Simulation summary

PW91 run on CoCuAs4 [P-1, No. 2], (110) slab, 11.6 Å film (remark: doubtful: it includes the strain energy of another functional's geometry) finished: surface formation energy = 0.41 J m⁻²
DFT (PBEsol) run on CaAgAs [P6_3/mmc, No. 194], (11-20) slab, 6.6 Å film finished: surface formation energy = 1.00 J m⁻²